gaseous InI3⁺ (doublet, cation of: indium triiodide) was studied in ωB97X-D3(BJ), where its harmonic wavenumber (mode 1 of 6 in ascending order) equals 38 cm-1, its harmonic wavenumber (mode 2 of 6 in ascending order) equals 57 cm-1, its harmonic wavenumber (mode 3 of 6 in ascending order) equals 92 cm-1, its harmonic wavenumber (mode 4 of 6 in ascending order) equals 163 cm-1, its harmonic wavenumber (mode 5 of 6 in ascending order) equals 172 cm-1 and its harmonic wavenumber (mode 6 of 6 in ascending order) equals 304 cm-1.